Computed values

formula; symmetry; case; functional; remark; result
AlAgS2; P3m1; Bi replacing Ag, on 1 of 9 sublattice sites; rSCAN; -; "total spin moment m_s of the cell 2 μB; highest spin moment of any atom 0.752 μB"
L12 Ni3Si; -; Ir replacing Ni, on 1 of 24 sublattice sites; optB86b-vdW; doubtful: it includes the strain energy of another functional's geometry; substitution energy E_sub 0.47 eV
BiHgBaNa(110) surface; F-43m; 11.3 Å slab; PBEsol; -; E_vac − E_CBM 2.55 eV
AlGaB2P4; Cm; -; PBEsol; -; lowest zone-centre optic mode frequency (negative when imaginary) 95.68 cm-1
BiTl2YS4; P2/m; Zr replacing Bi, on 1 of 4 sublattice sites; r²SCAN+rVV10+SOC; -; substitution energy E_sub -3.72 eV
Al3Ga2In2N7; R3m; neutral vacancy on the N sublattice (site 4 of 7), vs. pure elements, 42 atoms/cell; r2SCAN; -; formation energy E_f 1.98 eV
K5H3F2; C2/m; -; r2SCAN; -; "cell length a 12.86 angstrom; lattice parameter b 3.883 angstrom; unit cell dimension c 9.512 angstrom; calculated density 1.900 g/cm³; ⟨d_NN⟩ 2.709 angstrom; angle β between the conventional lattice vectors a and c 119.5 deg"
MoLu2O6; I-42m; Zr replacing Lu, on 1 of 8 sublattice sites; HSE06; -; "cell length a 3.991 angstrom; unit cell dimension c 15.13 angstrom; average distance from the dopant site to its 6 nearest neighbors 2.124 angstrom; volume change per atom -1.457 %"
RuW4Ta5(110) surface; P4/mmm; 6.8 Å slab; SevenNet-0 (machine-learned potential); -; specific surface energy 2.94 J m⁻²
Al3ErB4O12; R32; neutral vacancy on the B sublattice (site 2 of 2), vs. pure elements, 40 atoms/cell; PBEsol; -; formation energy E_f 10.40 eV
Fe5Si(110) surface; P4/mmm; 7.9 Å slab; HSE06; -; calculated VBM–CBM gap 0.00 eV
GaIn2Te2Se(100) surface; Imm2; 8.4 Å slab; HSE06; -; D(E) averaged from about 0.2 eV below to about 0.2 eV above E_F 0.346 states/eV per atom
AuZr4Ge; P4/mcc; Si replacing Ge, on 1 of 4 sublattice sites; r2SCAN; -; substitution energy E_sub -0.04 eV
CsHSe; R3m; Te replacing Se, on 1 of 16 sublattice sites; r²SCAN+D3(BJ); -; substitution energy E_sub 0.58 eV
Cu2Ag; Fd-3m; In replacing Ag, on 1 of 8 sublattice sites; r2SCAN; -; "cell length a 6.899 angstrom; average distance from the dopant site to its 16 nearest neighbors 2.909 angstrom; volume change per atom 1.006 %"
Ba8Pt3Pd2; C2/m; neutral Pt vacancy (site 1 of 2), 26-atom cell; r2SCAN; -; "mean radial shift ⟨Δr⟩ of the defect's first neighbours (negative if inward) 0.111 angstrom; largest displacement magnitude among host-lattice atoms 0.179 angstrom"